Calculated properties

Compound; Space group; Functional; Result
Eu₂YbTaO₆; C2/m; r2SCAN; "quadrupole coupling size (Ta) 373 MHz; highest NQR line (Ta) 77.6 MHz"
β-LuAlB₄; -; r2SCAN; "quadrupole coupling size (Al) 2.50 MHz; highest NQR line (Al) 0.748 MHz"